We ran optB88-vdW//r2SCAN+rVV10 on the reaction HfCl4 → HfCl3* + Cl* at a full inhibitor layer of octylphosphonic acid (bound by OctPO3H2 + OH* → PC8H17O3* + H* + H2O; 5.0 per nm²) on amorphous HfO2 with 6.7 OH per nm² (1.19 nm² cell) (remark: not checked against measurements; from a constrained structure, not a true saddle; one patch of a glass that a learned potential made; the reference layer relaxed to a lower form) and found that its energy of the transition state with respect to the separated reactants is 3.27 eV, its energy barrier with respect to the adsorbed state is 3.76 eV and its TS energy on the inhibited surface relative to that on the uninhibited surface, each at its best site is 5.27 eV. We ran transition-state theory on optB88-vdW//r2SCAN+rVV10 on the reaction O-H* + Ir(acac)3 → O-Ir(acac)2* + Hacac (Ir(acac)3 = tris(acetylacetonato)iridium) at a full inhibitor layer of (dimethylamino)trimethylsilane (bound by SiMe3(NMe2) + H* → SiC3H9* + C2H7N; 0.7 per nm²) on methylated amorphous SiO2 as a model for SiOCH, with 2.8 Si–CH3 nm⁻² and 1.4 OH nm⁻² (cell footprint 1.45 nm², gas pressure set to 10 Pa) (remark: not checked against measurements; one patch of a glass that a learned potential made; the slab may have a lower form; with estimated vibrations) and found that its log10 of the desorption rate constant of the gaseous product in s⁻¹ at 250 °C is 2.4 and its log10 γ (γ = reaction probability per collision) at 250 °C is -22.2. We ran RPBE//r2SCAN+rVV10 on the reaction Ru(chd)(CO)2* + H2 → Ru(chd)(CO)(H2)* + CO on TiN(111), with a full layer of O in the places of the next N, and H on one O in three, carrying the product of Ru(chd)(CO)3 → Ru(chd)(CO)2* + CO (0.93 nm² cell) (remark: not checked against measurements) and found that its reaction energy to the adsorbed products, relative to the separated reactants is 1.42 eV, its ΔE_rxn (separated reactants → separated products) is 1.29 eV and its desorption energy E_des of the gas-phase product is -0.13 eV. When MoO2Cl2 adsorbed on a full inhibitor layer of aniline (bound by aniline → C6H6N* + ½ H2; 4.0 per nm²) on (0001)-oriented Ru with a (2×2) superstructure of hcp-bound O (one O per four surface Ru atoms) (simulation cell cross-section 1.76 nm²) is calculated with transition-state theory on optB88-vdW//r2SCAN+rVV10 (remark: not checked against measurements; with estimated vibrations), the molecular desorption activation energy from the local Arrhenius slope at 400 °C is 0.62 eV, the 250 °C rate constant for desorption as the intact molecule, as log10(k/s⁻¹) is 10.4, the 400 °C rate constant for desorption as the intact molecule, as log10(k/s⁻¹) is 11.8 and the 550 °C rate constant for desorption as the intact molecule, as log10(k/s⁻¹) is 12.6. When the reaction [C4H7O2]* + HfCp(NMe2)3 → NMe2* + [C4H7O2]Hf(C5H5)(NMe2)2* (HfCp(NMe2)3 = (cyclopentadienyl)tris(dimethylamido)hafnium) at a full inhibitor layer of butanoic acid (bound by nPrCOOH → C4H7O2* + ½ H2; 6.1 per nm²), less one molecule per cell, on clean (111) facet of Cu (cell footprint 1.48 nm², gas pressure set to 10 Pa) is calculated with transition-state theory on r2SCAN+rVV10 (remark: not checked against measurements; a structure isn't fully relaxed; a surface atom is drawn up, over an unknown barrier; from a constrained structure, not a true saddle; the final products' energy is unknown; with estimated vibrations), the log10 of the net turnover frequency in s⁻¹ at 150 °C, neglecting competing reactions is -39.6, the log10 of the net turnover frequency in s⁻¹ at 250 °C, neglecting competing reactions is -32.5 and the log10 of the net turnover frequency in s⁻¹ at 350 °C, neglecting competing reactions is -27.7.